Calculated properties

| compound | system | functional | remark | result |
|---|---|---|---|---|
| otherwise H-covered 4H-SiC(0001) with bilayer steps | reaction SiF4(g) → SiF3* + F* (dissociative adsorption; SiF3 goes to the C atom and F to the Si atom) at an atom of a step's edge and a top atom bonded to it (bare C and bare Si), 2.62 nm² cell | transition-state theory on HSE06-D3(BJ)//r2SCAN+rVV10 | r2SCAN+rVV10 missed its lab check on barriers | decadic logarithm of the rate per available site in 1/s, from the gas phase over the barrier, at 1 Torr and 1100 °C 2.9; decadic logarithm of the rate per available site in 1/s, from the gas phase over the barrier, at 1 Torr and 1350 °C 2.9; decadic logarithm of the rate per available site in 1/s, from the gas phase over the barrier, at 1 Torr and 1600 °C 2.8; log10 of the rate coefficient in s⁻¹ for crossing the barrier out of the adsorbed state at 1100 °C 11.4 |
| H-passivated Si(001)-(2×1) with +3.0% biaxial in-plane strain | reaction Si2H6(g) + H* → SiH3* + SiH4(g) (exchange with a surface group; the molecule's Si atom gives one of its own H atoms to the leaving group, and takes the surface's) at a surface Si atom, periodic surface cell, 2.51 nm² | transition-state theory on RPBE//r2SCAN+rVV10 | not checked against measurements | decadic logarithm of the rate per available site in 1/s, from the gas phase over the barrier, at 1 Torr and 400 °C -12.8; decadic logarithm of the rate per available site in 1/s, from the gas phase over the barrier, at 1 Torr and 600 °C -9.2; decadic logarithm of the rate per available site in 1/s, from the gas phase over the barrier, at 1 Torr and 800 °C -6.8; decadic logarithm of the rate per available site in 1/s, from the gas phase over the barrier, at 1 Torr and 1000 °C -5.2 |
| clean Ge(001)-(2×1) | reaction SiH4(g) → SiH3* + H* (dissociative adsorption) at neighbouring atoms of two dimers in one row (bare Ge and bare Ge), periodic surface cell, 2.56 nm² | transition-state theory on rev-vdW-DF2//r2SCAN+rVV10 | r2SCAN+rVV10 missed its lab check on barriers; a lower path may exist | decadic logarithm of the rate per available site in 1/s, from the gas phase over the barrier, at 1 Torr and 300 °C -0.2; decadic logarithm of the rate per available site in 1/s, from the gas phase over the barrier, at 1 Torr and 400 °C 0.3; decadic logarithm of the rate per available site in 1/s, from the gas phase over the barrier, at 1 Torr and 500 °C 0.6; log10 of the rate coefficient in s⁻¹ for crossing the barrier out of the adsorbed state at 300 °C 7.0; log10 of the rate coefficient in s⁻¹ for crossing the barrier out of the adsorbed state at 400 °C 7.7; log10 of the rate coefficient in s⁻¹ for crossing the barrier out of the adsorbed state at 500 °C 8.3 |
| SiO2(101) surface (α-cristobalite) bearing 4.9 OH/nm² as single silanols | reaction O-AlMeCl* + H2O → O-AlCl(OH)* + CH4 (co-reactant's ligand exchange; following O-H* + AlMe2Cl → O-AlMeCl* + CH4; the grafted Al is bonded to one O and one OH of the surface), periodic surface cell, 1.63 nm² | transition-state theory on rev-vdW-DF2//r2SCAN+rVV10 | r2SCAN+rVV10 missed its lab check on barriers | decadic logarithm of the rate per available site in 1/s, from the gas phase over the barrier, at 1 Torr and 200 °C 1.0; decadic logarithm of the rate per available site in 1/s, from the gas phase over the barrier, at 1 Torr and 300 °C 1.0; decadic logarithm of the rate per available site in 1/s, from the gas phase over the barrier, at 1 Torr and 400 °C 1.0; log10 of the rate coefficient in s⁻¹ for crossing the barrier out of the adsorbed state at 100 °C -1.0; log10 of the rate coefficient in s⁻¹ for crossing the barrier out of the adsorbed state at 200 °C 1.7; log10 of the rate coefficient in s⁻¹ for crossing the barrier out of the adsorbed state at 300 °C 3.4 |
| Cl-covered Si(001)-2×1 | reaction Si2H6(g) + Cl* → SiH3* + SiH3Cl(g) (exchange with a surface group; the two bonds swap partners) at a surface Ge atom next to Ge, 2.36 nm² cell | transition-state theory on ωB97M-V//r2SCAN+rVV10 | not checked against measurements | decadic logarithm of the rate per available site in 1/s, from the gas phase over the barrier, at 1 Torr and 400 °C -12.9; decadic logarithm of the rate per available site in 1/s, from the gas phase over the barrier, at 1 Torr and 600 °C -9.5; decadic logarithm of the rate per available site in 1/s, from the gas phase over the barrier, at 1 Torr and 800 °C -7.4; decadic logarithm of the rate per available site in 1/s, from the gas phase over the barrier, at 1 Torr and 1000 °C -5.9; log10 of the rate coefficient in s⁻¹ for crossing the barrier out of the adsorbed state at 400 °C -4.9; log10 of the rate coefficient in s⁻¹ for crossing the barrier out of the adsorbed state at 600 °C -1.3 |
| β-Si3N4(0001) with 6.0 F and 6.0 NH per nm² | etch step (*N)2(*NH)SiF + H2O(g) → (*N)2SiF(OH)···*NH2 (H2O adding across the Si-N back bond (to *NH)), 1.50 nm² cell | transition-state theory on HSE06-D3(BJ)//r2SCAN+rVV10 with a CCSD(T) cluster correction | r2SCAN+rVV10 missed its lab check on barriers | log base 10 of the number of barrier crossings per second per open site from the gas at 25 °C and 1 Torr -22.9; log base 10 of the number of barrier crossings per second per open site from the gas at 250 °C and 1 Torr -12.4; log base 10 of the number of barrier crossings per second per open site from the gas at 600 °C and 1 Torr -6.6; common logarithm of the rate coefficient in s⁻¹ for crossing the barrier from the adsorbed state at 25 °C -18.7; common logarithm of the rate coefficient in s⁻¹ for crossing the barrier from the adsorbed state at 250 °C -6.1; common logarithm of the rate coefficient in s⁻¹ for crossing the barrier from the adsorbed state at 600 °C 0.6 |
| clean GaAs (110) | reaction SiH4(g) → SiH3* + H* (dissociative adsorption; SiH3 goes to the As atom and H to the Ga atom) at two bonded surface atoms (bare Ga and bare As), periodic surface cell, 1.35 nm² | transition-state theory on ωB97M-V//r2SCAN+rVV10 | r2SCAN+rVV10 missed its lab check on barriers; a lower path may exist | decadic logarithm of the rate per available site in 1/s, from the gas phase over the barrier, at 1 Torr and 400 °C -4.7; decadic logarithm of the rate per available site in 1/s, from the gas phase over the barrier, at 1 Torr and 550 °C -3.2; decadic logarithm of the rate per available site in 1/s, from the gas phase over the barrier, at 1 Torr and 700 °C -2.1; log10 of the rate coefficient in s⁻¹ for crossing the barrier out of the adsorbed state at 400 °C 1.9; log10 of the rate coefficient in s⁻¹ for crossing the barrier out of the adsorbed state at 550 °C 3.8; log10 of the rate coefficient in s⁻¹ for crossing the barrier out of the adsorbed state at 700 °C 5.1 |
| clean Ge(001)-2×1 | reaction PH3(g) → PH2* + H* (dissociative adsorption; PH2 goes to the Ge atom and H to the Sn atom) at the two atoms of one dimer (bare Ge and bare Sn), 2.56 nm² cell | transition-state theory on rev-vdW-DF2//r2SCAN+rVV10 | r2SCAN+rVV10 missed its lab check on barriers | decadic logarithm of the rate per available site in 1/s, from the gas phase over the barrier, at 1 Torr and 300 °C -0.2; decadic logarithm of the rate per available site in 1/s, from the gas phase over the barrier, at 1 Torr and 400 °C 0.1; decadic logarithm of the rate per available site in 1/s, from the gas phase over the barrier, at 1 Torr and 500 °C 0.4; log10 of the rate coefficient in s⁻¹ for crossing the barrier out of the adsorbed state at 300 °C 3.3; log10 of the rate coefficient in s⁻¹ for crossing the barrier out of the adsorbed state at 400 °C 4.6; log10 of the rate coefficient in s⁻¹ for crossing the barrier out of the adsorbed state at 500 °C 5.6 |
| fluorinated α-Al2O3 (0001) surface with an F coverage of 15.3 nm⁻² | ligand transfer F* + AlCl3 → Cl* + AlFCl2, which hands Cl to a top Al atom (originally bonded to 3 O and 3 F), 1.37 nm^2 surface supercell | transition-state theory on r2SCAN+rVV10 | this method missed its lab check on barriers; a surface atom is also pulled from its site; the products lie above the transition state | log10 of the rate in s⁻¹ at which a free site reacts over the barrier with the gas at 1 Torr, 150 °C -13.6; log10 of the rate in s⁻¹ at which a free site reacts over the barrier with the gas at 1 Torr, 250 °C -10.7; log10 of the rate in s⁻¹ at which a free site reacts over the barrier with the gas at 1 Torr, 350 °C -8.7; log10 of the unimolecular rate constant in s⁻¹ at 150 °C, adsorbed state to transition state -6.5; log10 of the unimolecular rate constant in s⁻¹ at 250 °C, adsorbed state to transition state -2.9; log10 of the unimolecular rate constant in s⁻¹ at 350 °C, adsorbed state to transition state -0.5 |
| H-covered diamond(001)-2×1 | reaction CH3(g) + H* → CH4(g) (abstraction by a radical) at a surface C atom, 1.01 nm² cell | transition-state theory on RPBE//r2SCAN+rVV10 | r2SCAN+rVV10 missed its lab check on barriers | decadic logarithm of the rate per available site in 1/s, from the gas phase over the barrier, at 1 Torr and 700 °C 0.9; decadic logarithm of the rate per available site in 1/s, from the gas phase over the barrier, at 1 Torr and 900 °C 1.5; decadic logarithm of the rate per available site in 1/s, from the gas phase over the barrier, at 1 Torr and 1100 °C 1.9 |